TASK on r2SCAN geometries run on Cd-doped Si3Ge (P-4m2, 2.08% of Si sites substituted, 7.5×10²⁰ cm⁻³), ordered alloy, periodic neutral dopants, 2Si+2Ge neighbor site, undoped r2SCAN lattice parameters, site sym. mm2, w/o SOC (remark: not checked against measurements; another form is close in energy, and other methods may prefer it; its carriers are neither clearly free nor bound; the valence band edge is ill-defined) finished: doping-induced shift of the lowest sublevel of the split valence band edge = -0.752 eV, SW of the lowest VBM sublevel = 11 %, Ev(doped) − Ev(undoped) for the second-lowest sublevel of the split edge = -0.638 eV, spectral weight w of the second-lowest-lying state split from the VB edge = 13 %, ΔE on doping of the third-lowest level into which the VB edge splits = 0.300 eV, percentage spectral weight of the third-lowest split VBM level = 38 %
HSE06 on r2SCAN geometries run on Si (Fd-3m) doped with 0.781 at.% substitutional Be (3.9×10²⁰ cm⁻³), neutral dopants arranged periodically, fixed undoped r2SCAN cell, without spin-orbit interaction (remark: not checked against measurements) finished: doping-induced shift of the lowest sublevel of the split valence band edge = -0.390 eV, SW of the lowest VBM sublevel = 14 %, Ev(doped) − Ev(undoped) for the second-lowest sublevel of the split edge = 0.179 eV, spectral weight w of the second-lowest-lying state split from the VB edge = 85 %
LAK on r2SCAN geometries run on SiGe (space group F-43m) doped with V to 1.5×10²¹ cm⁻³ (6.25% substitution of Ge), atomically ordered alloy, neutral dopants on a regular lattice, r2SCAN cell of the dopant-free crystal, SOC off (remark: not checked against measurements) finished: ΔE on doping, lowest split VBM level (majority spin) = -0.241 eV, spectral weight of the lowest component of the split valence band maximum in the majority-spin channel = 79 %, shift of the second-lowest majority-spin VBM-derived level upon doping = 1.519 eV, 2nd-lowest Ev sublevel spectral weight (majority spin) = 9 %, shift on doping of the third-lowest level into which the valence band edge splits, majority spin = 2.070 eV, spectral weight of the third-lowest VBM-derived level (majority spin) = 9 %
LAK on r2SCAN geometries run on β-Ga2O3 (space group C2/m) doped with 1.6×10²¹ cm⁻³ Mn (4.17% substitution on the Ga sublattice), ordered array of neutral impurities, 6 nearest-neighbor O, pure host's r2SCAN lattice, local symmetry Cs, spin-orbit coupling neglected (remark: not checked against measurements; another form is close in energy, and other methods may prefer it) finished: ΔE on doping, lowest split VBM level (majority spin) = -0.038 eV, spectral weight of the lowest component of the split valence band maximum in the majority-spin channel = 60 %, shift of the second-lowest majority-spin VBM-derived level upon doping = 0.049 eV, 2nd-lowest Ev sublevel spectral weight (majority spin) = 35 %
r2SCAN meta-GGA run on Se-substituted 4H-SiC (P63mc, 2.78% of C atoms replaced, dopant density 1.3×10²¹ cm⁻³), q = 0 dopants repeated periodically, hexagonal site bonded to 4 Si, r2SCAN lattice constants of the undoped host, Cₛ site symmetry, spin-orbit omitted (remark: not checked against measurements; another form is close in energy, and other methods may prefer it) finished: doping-induced shift of the lowest sublevel of the split valence band edge = -0.030 eV, SW of the lowest VBM sublevel = 48 %, Ev(doped) − Ev(undoped) for the second-lowest sublevel of the split edge = 0.036 eV, spectral weight w of the second-lowest-lying state split from the VB edge = 44 %
LAK on r2SCAN geometries run on P6_3mc ZnO with a substitutional Lu_Zn concentration of 5.9×10²⁰ cm⁻³ (1.39% of Zn sites), neutral dopants arranged periodically, fixed undoped r2SCAN cell, without spin-orbit interaction (remark: not checked against measurements) finished: doping-induced shift of the lowest sublevel of the split valence band edge = -0.265 eV, SW of the lowest VBM sublevel = 11 %, Ev(doped) − Ev(undoped) for the second-lowest sublevel of the split edge = 0.013 eV, spectral weight w of the second-lowest-lying state split from the VB edge = 84 %
r2SCAN meta-GGA run on Be-substituted 4H-SiC (P63mc, 6.25% of C atoms replaced, dopant density 3.0×10²¹ cm⁻³), periodically repeated neutral dopants, k site coordinated by 4 Si, r2SCAN lattice constants of the pristine host, site symmetry 3m, no SOC (remark: not checked against measurements; another form is close in energy, and other methods may prefer it; the valence band edge is ill-defined) finished: ΔE on doping, lowest split VBM level (majority spin) = -0.155 eV, spectral weight of the lowest component of the split valence band maximum in the majority-spin channel = 66 %, shift of the second-lowest majority-spin VBM-derived level upon doping = 2.051 eV, 2nd-lowest Ev sublevel spectral weight (majority spin) = 22 %
LAK on r2SCAN geometries run on heavily zinc-doped AlAs (F-43m, 1.4×10²¹ dopant atoms/cm³ on 6.25% of the aluminum sites), neutral dopants arranged periodically, fixed undoped r2SCAN cell, without spin-orbit interaction (remark: not checked against measurements) finished: doping-induced shift of the lowest sublevel of the split valence band edge = -0.593 eV, SW of the lowest VBM sublevel = 8 %, Ev(doped) − Ev(undoped) for the second-lowest sublevel of the split edge = 0.188 eV, spectral weight w of the second-lowest-lying state split from the VB edge = 90 %
LAK on r2SCAN geometries run on Ge (Fd-3m) doped with 0.781 at.% substitutional Cd (3.4×10²⁰ cm⁻³), neutral dopants on a regular lattice, r2SCAN cell of the dopant-free crystal, SOC off, L valley used for the CBM (remark: not checked against measurements; its carriers are neither clearly free nor bound; the valence band edge is ill-defined) finished: doping-induced shift of the lowest sublevel of the split valence band edge = -0.336 eV, SW of the lowest VBM sublevel = 28 %, Ev(doped) − Ev(undoped) for the second-lowest sublevel of the split edge = 0.224 eV, spectral weight w of the second-lowest-lying state split from the VB edge = 70 %
LAK on r2SCAN geometries run on SiGe (F-43m) at a substitutional Zn doping level of 7.3×10²⁰ cm⁻³ (Si-site dopant fraction x = 3.12%), atomically ordered alloy, neutral dopants on a regular lattice, r2SCAN cell of the dopant-free crystal, SOC off (remark: not checked against measurements) finished: doping-induced shift of the lowest sublevel of the split valence band edge = -0.590 eV, SW of the lowest VBM sublevel = 19 %, Ev(doped) − Ev(undoped) for the second-lowest sublevel of the split edge = 0.293 eV, spectral weight w of the second-lowest-lying state split from the VB edge = 79 %
r2SCAN meta-GGA run on AlAs (F-43m) at a substitutional Si doping level of 6.8×10²⁰ cm⁻³ (As-site dopant fraction x = 3.12%), neutral dopants arranged periodically, fixed undoped r2SCAN cell, without spin-orbit interaction (remark: not checked against measurements) finished: doping-induced shift of the lowest sublevel of the split valence band edge = -0.405 eV, SW of the lowest VBM sublevel = 14 %, Ev(doped) − Ev(undoped) for the second-lowest sublevel of the split edge = 0.160 eV, spectral weight w of the second-lowest-lying state split from the VB edge = 85 %
r2SCAN meta-GGA run on Mg-doped Si3Ge (P-4m2, 2.08% of Si sites substituted, 7.5×10²⁰ cm⁻³), ordered alloy, periodic neutral dopants, 2Si+2Ge neighbor site, undoped r2SCAN lattice parameters, site sym. mm2, w/o SOC (remark: not checked against measurements; its carriers are neither clearly free nor bound; the valence band edge is ill-defined) finished: doping-induced shift of the lowest sublevel of the split valence band edge = -0.651 eV, SW of the lowest VBM sublevel = 10 %, Ev(doped) − Ev(undoped) for the second-lowest sublevel of the split edge = -0.586 eV, spectral weight w of the second-lowest-lying state split from the VB edge = 11 %, ΔE on doping of the third-lowest level into which the VB edge splits = 0.259 eV, percentage spectral weight of the third-lowest split VBM level = 76 %